Simulation summary

GeH4 adsorbed on fluorinated monoclinic ZrO2(-111), with 18.0 F per nm², coverage 0.75 per nm², intact
functional: ωB97M-V//r²SCAN+rVV10
remark: not checked against measurements; the surface is metastable, as it has a lower form
adsorption energy, negative when adsorption is favourable: -0.34 eV

SiCl4 adsorbed on α-cristobalite SiO2(101) with 2.4 OSiMe3 and 2.4 OH per nm², coverage 0.61 per nm², intact
functional: ωB97M-V//r²SCAN+rVV10
remark: not checked against measurements; distant slab atoms move, so it may depend on the cell's size; one of several forms of this termination
adsorption energy, negative when adsorption is favourable: -0.44 eV

Si(100)-(2×1) with one Cl on each dimer atom and adsorbed AlCl3, coverage 0.85 per nm², intact
functional: ωB97M-V//r²SCAN+rVV10
remark: not checked against measurements; counts from the monomer, though the vapour can be largely dimers
adsorption energy, negative when adsorption is favourable: -0.50 eV

trifluoroacetylacetone (enol) adsorbed on Ir(111), with a quarter layer of O in fcc hollows (2×2), coverage 0.98 per nm², intact
functional: rev-vdW-DF2
remark: not checked against measurements; a bond of the surface opens
adsorption energy, negative when adsorption is favourable: -1.57 eV